Calculated properties

Task: estimate the hybrid DFT (HSE06) result for Rh₃In [I4/mmm].
Answer: density of electronic states g(E) within roughly 0.4 eV on either side of the Fermi level 0.539 states/eV per atom

Q: What does DFT (r2SCAN) give for Mn_Mo in TiNbMo [P3m1] (1 of 9 replaced)?
A: The density of electronic states g(E) within roughly 0.4 eV on either side of the Fermi level is 1.049 states/eV per atom.

Task: estimate the hybrid DFT (HSE06) result for Si_Pt in L12 Fe₃Pt [Pm3̄m] (1 of 8 replaced).
Answer: density of electronic states g(E) within roughly 0.4 eV on either side of the Fermi level 0.545 states/eV per atom, spin polarisation near the Fermi level -65.13 % and largest on-site spin moment 3.211 μ_B

Task: estimate the DFT (PBEsol) result for Taᵢ⁰ in HfTa₃C₂ [P6₃/mmc] (48-site supercell).
Answer: density of electronic states g(E) within roughly 0.4 eV on either side of the Fermi level 0.532 states/eV per atom